polar Pca2₁ HfO2 containing Dy on 6.25% of cation sites together with compensating O-site vacancies on 1.56% of O sites (stress-free, Hf30Dy2O63 SQS supercell, one configuration) was studied in DFT-PBEsol (remark: not checked against measurements), where its direction-averaged optical permittivity equals 5.08.
Within r²SCAN+rVV10, monoclinic (P21/c) HfO2 with Dy on 18.8% of the cation sites and compensating vacancies on 4.69% of the O sites (stress-free, one quasi-random Hf26Dy6O61 cell) (remark: not checked against measurements) is found to have a direction-averaged optical permittivity of 4.42.
Within DFT-r2SCAN, polar orthorhombic (Pca21) Hf0.5Zr0.5O2 with Ge on 6.25% of the cation sites and Ti on 6.25% of the cation sites (stress-free, one quasi-random Hf14Zr14Ge2Ti2O64 cell) (remark: not checked against measurements) is found to have a direction-averaged optical permittivity of 4.91.
Within DFT (LDA), polar orthorhombic (Pca2_1) HfO2, Al on 6.25% of cation sites, Ti on 3.12% of cation sites, compensating O vacancies on 1.56% of O sites (stress-free, Hf29Al2TiO63 SQS supercell, one configuration) (remark: not checked against measurements) is found to have a direction-averaged optical permittivity of 5.11.
Within DFT (LDA), the tetragonal (P42/nmc) phase of HfO2 doped with Al on 6.25% of cation sites, with 1.56% of the O sites vacant for charge compensation (on a (001) polar-phase template at -1% epitaxial strain, in its own energetically favored orientation, one Hf30Al2O63 quasirandom configuration) (remark: not checked against measurements; the tetragonal cell is distorted, and is tetragonal only on average) is found to have a direction-averaged optical permittivity of 5.05.
Pca2₁ Hf0.5Zr0.5O2 with Ga on 12.5% and Nb on 12.5% of the cation sites (stress-free, Hf12Zr12Ga4Nb4O64 SQS supercell, one configuration) was studied in DFT (LDA) (remark: not checked against measurements), where its direction-averaged optical permittivity equals 5.50.
Within DFT (LDA), the tetragonal (P42/nmc) phase of HfO2 doped with Sm on 6.25% of cation sites, with 1.56% of the O sites vacant for charge compensation (stress-free, Hf30Sm2O63 SQS supercell, one configuration) (remark: not checked against measurements; the tetragonal cell is distorted, and is tetragonal only on average) is found to have a direction-averaged optical permittivity of 5.15.
polar Pca2₁ HfO2 containing B on 12.5% of cation sites together with compensating O-site vacancies on 3.12% of O sites (stress-free, Hf28B4O62 SQS supercell, one configuration) was studied in r²SCAN+rVV10 (remark: not checked against measurements), where its direction-averaged optical permittivity equals 4.40.
Within DFT-r2SCAN, Pca2₁ HfO2 with Gd on 6.25% and Ta on 6.25% of the cation sites (stress-free, Hf28Gd2Ta2O64 SQS supercell, one configuration) (remark: not checked against measurements) is found to have a direction-averaged optical permittivity of 4.75.
Within DFT-HSE06, tetragonal (P42/nmc) Hf0.5Zr0.5O2 with Sn on 6.25% of the cation sites (stress-free, one quasi-random Hf15Zr15Sn2O64 cell) (remark: not checked against measurements; the tetragonal cell is distorted, and is tetragonal only on average) is found to have a direction-averaged optical permittivity of 4.53.
Al-doped tetragonal ZrO2 (P42/nmc, 12.5% cation substitution, 3.12% of O sites vacant for charge compensation) with dopants sequentially filling adjacent cation planes perpendicular to the b axis of the polar phase (Zr28Al4O62 supercell, cell shape and volume relaxed to zero stress) was studied in DFT-PBEsol (remark: not checked against measurements), where its direction-averaged optical permittivity equals 5.30.
12.5% Ce-substituted monoclinic ZrO2, P21/c, with dopant layers occupying successive neighbouring cation planes perpendicular to c of the polar phase (Zr28Ce4O64 supercell, cell shape and volume relaxed to zero stress) was studied in DFT-PBEsol (remark: not checked against measurements), where its direction-averaged optical permittivity equals 5.57.